{"compound": "Pd7InSi2", "space_group": "No. 139", "method": "r2SCAN", "ρλ product along the least favorable axis [×10⁻¹⁶ Ω m²]": 17.0}
{"compound": "LaFeGe2", "space_group": "No. 2", "method": "r2SCAN", "lanthanum 5d density of states at the Fermi energy per eV per lanthanum atom": 0.36, "lanthanum 4f density of states at the Fermi energy per eV per lanthanum atom": 0.069, "iron 3d density of states at the Fermi energy per eV per iron atom": 0.74, "germanium 4s density of states at the Fermi energy per eV per germanium atom": 0.028, "germanium 4p density of states at the Fermi energy per eV per germanium atom": 0.16}
{"compound": "Cu2MgSe2", "space_group": "No. 58", "method": "r2SCAN", "hydrostatic pressure coefficient of the energy gap [meV/GPa]": 60.9, "calculated volume deformation potential of the band gap aV [eV]": -4.63, "calculated derivative of the smallest direct gap with respect to ln V [eV]": -4.63, "bulk modulus −V(∂P/∂V) [GPa]": 76.1}
{"compound": "Ti3CTe3", "space_group": "No. 11", "method": "r2SCAN+rVV10", "L* (CIELAB colour)": 70, "a* (CIELAB colour)": 3, "b*": 1, "chroma C*": 3}
{"compound": "Ca4SiN4", "space_group": "No. 2", "method": "r2SCAN", "electron effective mass at 11° from [10−1] [m₀]": 0.39, "electron effective mass at 15° from [1−11] [m₀]": 0.49, "electron effective mass at 13° from [110] [m₀]": 0.74}
{"compound": "Ba3Sr3Sb2P4", "space_group": "No. 189", "method": "r2SCAN+rVV10", "bulk modulus K [GPa]": 41}
{"compound": "Hg2UF6", "space_group": "P-31m", "method": "r2SCAN+rVV10", "U local moment [Bohr magnetons]": 0.87}
{"compound": "Mg8Ir2Pt", "space_group": "No. 71", "method": "r2SCAN", "iridium 5d density of states at the Fermi energy per eV per iridium atom": 0.45, "platinum 5d density of states at the Fermi energy per eV per platinum atom": 0.13}
{"compound": "Ca6AlCr3Si6O24", "space_group": "No. 15", "method": "r2SCAN+U", "energy above the convex hull [meV/atom]": 1, "D_calc [g/cc]": 3.78}
{"compound": "Dy-123 (DyBCO)", "method": "r2SCAN", "elastic stiffness constant C44 [GPa]": 58.7, "elastic stiffness constant C55 [GPa]": 47.9, "elastic stiffness constant C66 [GPa]": 97.5}
{"compound": "NiPtZn2", "space_group": "No. 59", "method": "r2SCAN", "nickel 3d density of states at the Fermi energy per eV per nickel atom": 0.56, "platinum 5d density of states at the Fermi energy per eV per platinum atom": 0.20, "zinc 3d density of states at the Fermi energy per eV per zinc atom": 0.009}
{"compound": "Ca2ZnSb2", "space_group": "Pnma", "method": "r2SCAN+rVV10", "m*_DOS (electrons) [m₀]": 0.55, "effective density of states in the conduction band at 300 K [cm⁻³]": 1e+19, "energy distance from the lowest conduction band to the next [eV]": 0.04, "hole effective mass mp* [m₀]": 0.29, "valence band DOS mass [m₀]": 0.43, "hole effective density of states (Nv) at 300 K [cm⁻³]": 7e+18}
{"compound": "Fr2NaTlF6", "space_group": "No. 225", "method": "HSE06", "calculated bandgap energy [eV]": 5.51}
{"compound": "K2HgCl4·H2O", "space_group": "No. 55", "method": "r2SCAN shifted to the HSE06 gap", "index of refraction for a-polarized light (589 nm)": 1.73, "RI at 589 nm (along b)": 1.80, "refractive index along the c axis at 589 nm": 1.74, "observed": "refractive index = 1.678 (at 589 nm, middle principal value), refractive index = 1.648 (at 589 nm, least principal value)"}
{"compound": "Na2PuBr5", "space_group": "No. 63", "method": "r2SCAN+U", "energy above the convex hull [meV/atom]": 43, "D_calc [g/cc]": 3.90}
{"compound": "Ca2In2Bi3", "space_group": "C2/m", "method": "r2SCAN+rVV10", "Re(ε) at 633 nm": 17, "optical dielectric constant (imaginary part, 633 nm)": 21}
{"compound": "BaLa2MgRu", "space_group": "No. 123", "method": "r2SCAN", "ρλ product along the least favorable axis [×10⁻¹⁶ Ω m²]": 28.0}
{"compound": "CaMgRhGe2", "space_group": "I-4m2", "method": "r2SCAN", "intraband plasma frequency [eV]": 3.84, "root mean square (RMS) electron velocity on the Fermi surface [×10⁵ m/s]": 4.22, "bulk resistivity × electron mean free path [×10⁻¹⁶ Ω m²]": 15.2, "smallest intraband plasma frequency [eV]": 3.43, "plasma frequency along the direction where it is highest [eV]": 4.02, "product of bulk resistivity and mean free path (ρ0λ) along the optimal axis [×10⁻¹⁶ Ω m²]": 14.1}
{"compound": "Ba2Zn3In4Ge", "space_group": "No. 115", "method": "r2SCAN", "D_calc [g/cc]": 6.46}
{"compound": "Rb2BePo2", "space_group": "No. 72", "method": "r2SCAN+rVV10", "mean atoms-in-molecules (AIM) basin volume for Rb [Å^3]": 31.6, "mean atoms-in-molecules (AIM) basin volume for Be [Å^3]": 4.2, "mean atoms-in-molecules (AIM) basin volume for Po [Å^3]": 61.2}
{"compound": "Y2HfO5", "space_group": "Pnma", "method": "r2SCAN", "effective mass of holes in the c direction [m₀]": 2.4, "a-axis hole mass mh,a [m₀]": 2.7, "mh* along b [m₀]": 3.6}
{"compound": "YHfRu2", "space_group": "No. 123", "method": "r2SCAN", "ruthenium electric field gradient (Vzz) [×10²¹ V/m²]": 1.04, "EFG asymmetry parameter η at the Ru site": 0.00, "unsigned quadrupole coupling constant (QCC) of Ru [MHz]": 11.5, "highest-frequency Ru NQR line [MHz]": 3.46}
{"compound": "Mg3Co3Si8", "space_group": "F-43m", "method": "r2SCAN", "mean atomic volume [Å³/atom]": 14.4}
{"compound": "Mg5In4Sn", "space_group": "No. 123", "method": "r2SCAN", "intraband plasma frequency [eV]": 8.70, "root mean square (RMS) electron velocity on the Fermi surface [×10⁵ m/s]": 13.6, "bulk resistivity × electron mean free path [×10⁻¹⁶ Ω m²]": 9.23, "smallest intraband plasma frequency [eV]": 7.32, "plasma frequency along the direction where it is highest [eV]": 9.31, "product of bulk resistivity and mean free path (ρ0λ) along the optimal axis [×10⁻¹⁶ Ω m²]": 8.32}